Q: What does PET-MAD-S 1.6 (machine-learned potential) give for TaNbW$_4$Mo$_2$ (P$\bar{4}$m2)?
A: The elastic stiffness constant C$_{44}$ is 99.69 GPa, the polycrystalline Poisson's ratio ν (Hill average) is 0.287, the polycrystalline longitudinal sound velocity is 4.662 km s⁻¹, the transverse wave speed c$_T$ in a polycrystalline solid is 2.547 km s⁻¹ and the Debye temperature from elastic constants is 333.0 K.

Q: What does EAM (force field) give for TaNiCu (P$\bar{6}$m2)?
A: The elastic stiffness constant C$_{44}$ is 40.82 GPa, the polycrystalline Poisson's ratio ν (Hill average) is 0.335, the polycrystalline longitudinal sound velocity is 4.157 km s⁻¹, the transverse wave speed c$_T$ in a polycrystalline solid is 2.069 km s⁻¹ and the Debye temperature from elastic constants is 291.5 K.

Task: estimate the hybrid DFT (HSE06) result for MnCu$_2$Ga (Fm$\bar{3}$m).
Answer: elastic stiffness constant C$_{44}$ 86.48 GPa, maximum local spin moment 4.317 Bohr magnetons and polycrystalline Poisson's ratio ν (Hill average) 0.342

Q: What does EAM (force field) give for Pd$_5$Pt (P4/mmm)?
A: The elastic stiffness constant C$_{44}$ is 75.90 GPa, the polycrystalline Poisson's ratio ν (Hill average) is 0.381, the polycrystalline longitudinal sound velocity is 4.602 km s⁻¹, the transverse wave speed c$_T$ in a polycrystalline solid is 2.018 km s⁻¹ and the Debye temperature from elastic constants is 276.9 K.

Q: What does PET-OMat-S (machine-learned potential) give for Ba$_2$LaS$_3$ (P$\bar{3}$m1)?
A: The elastic stiffness constant C$_{44}$ is 39.65 GPa, the polycrystalline Poisson's ratio ν (Hill average) is 0.266, the polycrystalline longitudinal sound velocity is 4.407 km s⁻¹, the transverse wave speed c$_T$ in a polycrystalline solid is 2.490 km s⁻¹ and the Debye temperature from elastic constants is 264.6 K.

Task: estimate the PET-MAD-S 1.6 (machine-learned potential) result for AlNb$_4$ (I4/m).
Answer: elastic stiffness constant C$_{44}$ 53.00 GPa, polycrystalline Poisson's ratio ν (Hill average) 0.364, polycrystalline longitudinal sound velocity 5.053 km s⁻¹, transverse wave speed c$_T$ in a polycrystalline solid 2.333 km s⁻¹ and Debye temperature from elastic constants 299.8 K

Task: estimate the rVV10 result for InGa$_2$TeSe$_2$ (P3m1).
Answer: elastic stiffness constant C$_{44}$ 9.76 GPa and polycrystalline Poisson's ratio ν (Hill average) 0.271

Task: estimate the MACE-MPA-0 (machine-learned potential) result for Y2O2ClBr (P4mm) (remark: doubtful: it relaxed to a cell whose proportions differ from the given one's by over 8%).
Answer: elastic stiffness constant C$_{44}$ 9.42 GPa, polycrystalline Poisson's ratio ν (Hill average) 0.227, polycrystalline longitudinal sound velocity 3.789 km s⁻¹, transverse wave speed c$_T$ in a polycrystalline solid 2.251 km s⁻¹ and Debye temperature from elastic constants 269.7 K

Task: estimate the DFT (PBEsol) result for ZrCu$_2$Zn (Fm$\bar{3}$m).
Answer: elastic stiffness constant C$_{44}$ 64.57 GPa, polycrystalline Poisson's ratio ν (Hill average) 0.350, polycrystalline longitudinal sound velocity 4.946 km s⁻¹, transverse wave speed c$_T$ in a polycrystalline solid 2.377 km s⁻¹ and Debye temperature from elastic constants 327.1 K

Q: What does PET-MAD-S 1.6 (machine-learned potential) give for WAgGa (P4/nmm)?
A: The elastic stiffness constant C$_{44}$ is 60.82 GPa, the polycrystalline Poisson's ratio ν (Hill average) is 0.320, the polycrystalline longitudinal sound velocity is 4.051 km s⁻¹, the transverse wave speed c$_T$ in a polycrystalline solid is 2.083 km s⁻¹ and the Debye temperature from elastic constants is 275.3 K.

Q: What does DFT (PBEsol) give for GaAlAsSb (P3m1)?
A: The elastic stiffness constant C$_{44}$ is 26.86 GPa, the polycrystalline Poisson's ratio ν (Hill average) is 0.268, the empirical-model Hv is 4.942 GPa, the polycrystalline longitudinal sound velocity is 4.666 km s⁻¹, the transverse wave speed c$_T$ in a polycrystalline solid is 2.629 km s⁻¹ and the Debye temperature from elastic constants is 295.0 K.

Q: What does MACE-MPA-0 (machine-learned potential) give for NiZn$_2$Al$_6$ (P$\bar{6}$2m)?
A: The elastic stiffness constant C$_{44}$ is 29.92 GPa, the polycrystalline Poisson's ratio ν (Hill average) is 0.352, the polycrystalline longitudinal sound velocity is 5.115 km s⁻¹, the transverse wave speed c$_T$ in a polycrystalline solid is 2.447 km s⁻¹ and the Debye temperature from elastic constants is 330.3 K.

Task: estimate the MACE-MPA-0 (machine-learned potential) result for Mg$_2$Rh$_4$GaSi (P4/mmm).
Answer: elastic stiffness constant C$_{44}$ 80.62 GPa, polycrystalline Poisson's ratio ν (Hill average) 0.297, polycrystalline longitudinal sound velocity 5.759 km s⁻¹, transverse wave speed c$_T$ in a polycrystalline solid 3.093 km s⁻¹ and Debye temperature from elastic constants 426.9 K

Task: estimate the PET-MAD-S 1.6+D3(BJ) (machine-learned potential) result for Hg$_4$SSe$_2$Te (I$\bar{4}$2m).
Answer: elastic stiffness constant C$_{44}$ 19.62 GPa, polycrystalline Poisson's ratio ν (Hill average) 0.385, polycrystalline longitudinal sound velocity 2.874 km s⁻¹, transverse wave speed c$_T$ in a polycrystalline solid 1.242 km s⁻¹ and Debye temperature from elastic constants 134.9 K

Q: What does PET-OMat-S (machine-learned potential) give for K$_2$Li$_2$SSe (P4mm)?
A: The elastic stiffness constant C$_{44}$ is 14.78 GPa, the polycrystalline Poisson's ratio ν (Hill average) is 0.233, the polycrystalline longitudinal sound velocity is 4.414 km s⁻¹, the transverse wave speed c$_T$ in a polycrystalline solid is 2.606 km s⁻¹ and the Debye temperature from elastic constants is 300.3 K.

Q: What does SevenNet-l3i5 (machine-learned potential) give for TaMo$_2$SiC$_4$ (P3m1) (remark: doubtful: it relaxed to a cell whose proportions differ from the given one's by over 8%)?
A: The elastic stiffness constant C$_{44}$ is 43.93 GPa, the polycrystalline Poisson's ratio ν (Hill average) is 0.417, the polycrystalline longitudinal sound velocity is 6.201 km s⁻¹, the transverse wave speed c$_T$ in a polycrystalline solid is 2.342 km s⁻¹ and the Debye temperature from elastic constants is 342.0 K.

Q: What does PET-OMat-S (machine-learned potential) give for LaNi$_4$Zn$_2$ (I4/mmm)?
A: The elastic stiffness constant C$_{44}$ is 36.36 GPa, the polycrystalline Poisson's ratio ν (Hill average) is 0.342, the polycrystalline longitudinal sound velocity is 4.448 km s⁻¹, the transverse wave speed c$_T$ in a polycrystalline solid is 2.181 km s⁻¹ and the Debye temperature from elastic constants is 299.3 K.

Task: estimate the DFT (PBEsol) result for NbRhPb (F$\bar{4}$3m).
Answer: elastic stiffness constant C$_{44}$ 54.61 GPa, polycrystalline Poisson's ratio ν (Hill average) 0.345, polycrystalline longitudinal sound velocity 4.586 km s⁻¹, transverse wave speed c$_T$ in a polycrystalline solid 2.230 km s⁻¹ and Debye temperature from elastic constants 275.2 K

Q: What does DFT-LDA give for Zn$_2$Si (Fm$\bar{3}$m)?
A: The elastic stiffness constant C$_{44}$ is 31.01 GPa, the polycrystalline Poisson's ratio ν (Hill average) is 0.379, the polycrystalline longitudinal sound velocity is 4.690 km s⁻¹, the transverse wave speed c$_T$ in a polycrystalline solid is 2.072 km s⁻¹ and the Debye temperature from elastic constants is 277.4 K.

Q: What does MACE-MPA-0 (machine-learned potential) give for Ba$_2$SrIn$_2$ (P$\bar{3}$m1)?
A: The elastic stiffness constant C$_{44}$ is 11.09 GPa, the polycrystalline Poisson's ratio ν (Hill average) is 0.296, the polycrystalline longitudinal sound velocity is 2.453 km s⁻¹, the transverse wave speed c$_T$ in a polycrystalline solid is 1.320 km s⁻¹ and the Debye temperature from elastic constants is 124.7 K.

Q: What does PET-OMat-S (machine-learned potential) give for SrCoZn$_6$ (P4/mmm)?
A: The elastic stiffness constant C$_{44}$ is 8.45 GPa, the polycrystalline Poisson's ratio ν (Hill average) is 0.395, the polycrystalline longitudinal sound velocity is 3.551 km s⁻¹, the transverse wave speed c$_T$ in a polycrystalline solid is 1.479 km s⁻¹ and the Debye temperature from elastic constants is 188.0 K.

Task: estimate the PET-OMAD-S (machine-learned potential) result for Ge3Sn3S2Se4 (P-3m1).
Answer: elastic stiffness constant C$_{44}$ 51.75 GPa, polycrystalline Poisson's ratio ν (Hill average) 0.285, polycrystalline longitudinal sound velocity 4.100 km s⁻¹, transverse wave speed c$_T$ in a polycrystalline solid 2.247 km s⁻¹ and Debye temperature from elastic constants 263.0 K

Q: What does PET-OMAD-S (machine-learned potential) give for Ga$_4$Al$_3$Sb$_7$ (R3m)?
A: The elastic stiffness constant C$_{44}$ is 24.13 GPa, the polycrystalline Poisson's ratio ν (Hill average) is 0.258, the empirical-model Hv is 4.153 GPa, the polycrystalline longitudinal sound velocity is 4.110 km s⁻¹, the transverse wave speed c$_T$ in a polycrystalline solid is 2.346 km s⁻¹ and the Debye temperature from elastic constants is 253.3 K.

Q: What does PET-MAD-S 1.6 (machine-learned potential) give for W2Rh2CuAl3 (P4mm)?
A: The elastic stiffness constant C$_{44}$ is 104.5 GPa and the polycrystalline Poisson's ratio ν (Hill average) is 0.321.